DFT results

At the r2SCAN+rVV10 with HSE06 band edges level, Pm-3m K3OI(100) on P-3m1 Ge2As2Te5(0001) shows a valence offset (film less substrate) of -0.276 eV and a conduction offset (film less substrate) of 1.63 eV. According to r2SCAN+rVV10 with HSE06 band edges, an orthorhombic ScAlN$_2$(010) [wurtzite (10-10)]/α-BiNbO$_4$(110) stack, lattice match 3 has a valence offset (film less substrate) of 1.45 eV and a conduction offset (film less substrate) of 1.52 eV. At the r2SCAN+rVV10 with HSE06 band edges level, a trigonal BaMg$_2$Sb$_2$(0001)/trigonal SiO$_2$(10-11) stack, lattice match 3 shows a valence offset (film less substrate) of 4.45 eV and a conduction offset (film less substrate) of -2.24 eV. At the r2SCAN+rVV10 with HSE06 band edges level, a rhombohedral Ca$_2$PI(10-14)/rock-salt MgO(100) stack shows a valence offset (film less substrate) of 2.67 eV and a conduction offset (film less substrate) of -1.70 eV. At the r2SCAN+rVV10 with HSE06 band edges level, the tetragonal K2PtCl4(001)/NaCl-type KI(100) interface shows a valence offset (film less substrate) of -0.820 eV and a conduction offset (film less substrate) of -2.46 eV. According to r2SCAN+rVV10 with HSE06 band edges, a cubic Sc$_2$O$_3$(100)/monoclinic HfZrO$_4$(001) [ferroelectric hafnia (100)] stack has a valence offset (film less substrate) of 0.444 eV and a conduction offset (film less substrate) of 0.410 eV. According to r2SCAN+rVV10 with HSE06 band edges, an orthorhombic RbO(001)/cubic Ge(110) stack, lattice match 3 has a valence offset (film less substrate) of -0.868 eV and a conduction offset (film less substrate) of 1.96 eV. According to r2SCAN+rVV10 with HSE06 band edges, a cubic SrTiO$_3$(100)/orthorhombic Y$_3$TaO$_7$(010) stack has a valence offset (film less substrate) of 0.117 eV and a conduction offset (film less substrate) of -1.61 eV. According to r2SCAN+rVV10 with HSE06 band edges, a palmierite-type Ba$_3$V$_2$O$_8$(0001)/trigonal MgCl$_2$(0001) stack has a valence offset (film less substrate) of 3.68 eV and a conduction offset (film less substrate) of 2.02 eV. According to r2SCAN+rVV10 with HSE06 band edges, C2/m SrBi2O4(100) on R-3 Ba2BiSbO6(10-14) has a valence offset (film less substrate) of -0.330 eV and a conduction offset (film less substrate) of 0.502 eV. According to r2SCAN+rVV10 with HSE06 band edges, an orthorhombic BiVO$_4$(010)/orthorhombic K$_2$S$_3$(010) stack has a valence offset (film less substrate) of -2.37 eV and a conduction offset (film less substrate) of -1.19 eV. According to r2SCAN+rVV10 with HSE06 band edges, an orthorhombic LaGaO$_3$(110)/orthorhombic Si$_2$N$_2$O(100) stack has a valence offset (film less substrate) of 0.281 eV and a conduction offset (film less substrate) of -0.865 eV.